| Crystal | Symmetry | Theory | Phonon contribution to the Helmholtz free energy (T = 50 K) [meV atom⁻¹] | Phonon contribution to the Helmholtz free energy (T = 100 K) [meV atom⁻¹] | Phonon contribution to the Helmholtz free energy (T = 200 K) [meV atom⁻¹] | Phonon contribution to the Helmholtz free energy (T = 298 K) [meV atom⁻¹] | Phonon contribution to the Helmholtz free energy (T = 600 K) [meV atom⁻¹] | Phonon contribution to the Helmholtz free energy (T = 1000 K) [meV atom⁻¹] |
|---|---|---|---|---|---|---|---|---|
| In$_{3}$SnO$_{6}$ | No. 148 | r2SCAN | 53 | 51 | 40 | 21 | -78 | -267 |